Calculated properties

CF2 + H3Si–Cl insertion reaction by ωB97M-V (PySCF, def2-TZVPD) => binding energy of the complex 6.12 kJ/mol, insertion barrier 49.76 kJ/mol, reaction energy -85.57 kJ/mol
SiHF + H3Si–Cl insertion reaction by CCSD(T) at the basis limit => binding energy of the complex 18.20 kJ/mol, insertion barrier 14.71 kJ/mol, reaction energy -197.72 kJ/mol
SiH(NH2) + H3CH2Si–Cl insertion reaction by MP2 (Psi4) => binding energy of the complex 10.77 kJ/mol, insertion barrier 31.58 kJ/mol, reaction energy -161.66 kJ/mol
insertion reaction of AlF with the H3Sn–AsH2 σ bond by CCSD(T) at the basis limit => binding energy of the complex 9.66 kJ/mol, insertion barrier 73.46 kJ/mol, reaction energy -96.07 kJ/mol
insertion reaction of C(OH)2 with the H3Si–PH2 σ bond by MP2 (PySCF) => binding energy of the complex 18.11 kJ/mol, insertion barrier 53.17 kJ/mol, reaction energy -127.33 kJ/mol
insertion reaction of GaH with the H3Ge–NHSiH3 σ bond by OrbMol (a learned potential, on PBE0 structures) => binding energy of the complex 21.11 kJ/mol, insertion barrier 54.15 kJ/mol, reaction energy -131.14 kJ/mol
insertion reaction of SiH2 with the H3Si–OH σ bond by HSE06 (PySCF) => binding energy of the complex 61.38 kJ/mol, insertion barrier -45.71 kJ/mol, reaction energy -229.19 kJ/mol
insertion reaction of SiCl(NH2) with the H3Si–PH2 σ bond by OrbMol (a learned potential, on PBE0 structures) => binding energy of the complex 7.88 kJ/mol, insertion barrier 107.17 kJ/mol, reaction energy -114.04 kJ/mol